DFT results

With HSE06, we obtain for ZrHg<sub>3</sub>S<sub>2</sub>Cl<sub>6</sub> (P2<sub>1</sub>/c) a calculated least direct gap of 4.05 eV, a calculated band gap with spin-orbit coupling of 3.90 eV and a calculated least direct gap with spin-orbit coupling of 4.03 eV.
With r2SCAN+U, we obtain for cobalt pyroarsenate (P1) a calculated band gap of 2.84 eV.